Computed values

compound & symmetry & functional & result \\
\hline
LiNaNb2O6 & R3 & PBE0 & cell volume per atom 11.4 A^3/atom \\
BaCuFTe & P4/nmm & r2SCAN+rVV10 & density ρ 6.40 g cm⁻³; energy relative to competing phases -13 meV atom⁻¹; E_coh 4.60 eV per atom \\